Computed values

Mn3V2O8 (Cmce), at 300 K / r2SCAN+U / grain-interior phonon thermal conductivity parallel to a at 100 nm grain size: 3.0 W/mK / κ_L ∥ b (within one 100 nm grain): 2.5 W/mK / lattice contribution to the thermal conductivity along c within one grain of size 100 nm: 3.0 W/mK
rhombohedral CaLa2ZrO6 (R3), temp. 300 K / DFT (r2SCAN) / grain-interior phonon thermal conductivity parallel to a at 100 nm grain size: 2.7 W/mK / κ_L ∥ b (within one 100 nm grain): 2.7 W/mK / lattice contribution to the thermal conductivity along c within one grain of size 100 nm: 2.3 W/mK
CaSeO3 (Pnma), at 300 K / DFT (r2SCAN) / grain-interior phonon thermal conductivity parallel to a at 100 nm grain size: 3.4 W/mK / κ_L ∥ b (within one 100 nm grain): 4.2 W/mK / lattice contribution to the thermal conductivity along c within one grain of size 100 nm: 3.9 W/mK
monoclinic LiPrO2 (P21/c), temp. 300 K / DFT (r2SCAN) / grain-interior phonon thermal conductivity parallel to a at 100 nm grain size: 2.2 W/mK / κ_L ∥ b (within one 100 nm grain): 2.0 W/mK / lattice contribution to the thermal conductivity along c within one grain of size 100 nm: 2.2 W/mK
SrAlGeF (P4/nmm), at 600 K / DFT (r2SCAN) (remark: metallic, and in good metals electrons carry most of the heat; the lattice part leaves out scattering by electrons, so may be too high) / grain-interior phonon thermal conductivity parallel to a at 100 nm grain size: 3.2 W/mK / κ_L ∥ b (within one 100 nm grain): 3.2 W/mK / lattice contribution to the thermal conductivity along c within one grain of size 100 nm: 1.1 W/mK
rhombohedral magnesium fluosilicate (MgSiF6) (R-3), temp. 600 K / DFT (r2SCAN) / grain-interior phonon thermal conductivity parallel to a at 100 nm grain size: 2.7 W/mK / κ_L ∥ b (within one 100 nm grain): 2.7 W/mK / lattice contribution to the thermal conductivity along c within one grain of size 100 nm: 3.4 W/mK
rhombohedral CoSi(BO3)2 (R-3), temp. 600 K / r2SCAN+U / grain-interior phonon thermal conductivity parallel to a at 100 nm grain size: 8.8 W/mK / κ_L ∥ b (within one 100 nm grain): 8.8 W/mK / lattice contribution to the thermal conductivity along c within one grain of size 100 nm: 5.3 W/mK
monoclinic YTiSi2O7 (C2), temp. 600 K / r2SCAN+U / grain-interior phonon thermal conductivity parallel to a at 100 nm grain size: 3.7 W/mK / κ_L ∥ b (within one 100 nm grain): 2.4 W/mK / lattice contribution to the thermal conductivity along c within one grain of size 100 nm: 3.1 W/mK